DFT results

Formula	Space group	System	Functional	Result
BiRuO3	R3m	-	rSCAN	DOS near EF (about ±0.2 eV) 0.320 states/eV per atom; maximum local spin moment 0.780 μ_B
CrCS	Pmn2_1, #31	-1.5% [001] uniaxial strain, lateral dimensions fixed	GGA-PBEsol	mean nearest-neighbour distance 1.792 Å; distance from sulfur to the closest atom in its first coordination shell 1.708 Å; longest S bond length in the first coordination shell 1.708 Å
Na2Zn2CSe	P4mm	-	GGA-PBEsol	Debye temperature from elastic wave velocities 294.4 K
WNb3S7Se	P3m1, #156	at 6 GPa	PBE+D3(BJ)	volume strain εV -8.341 %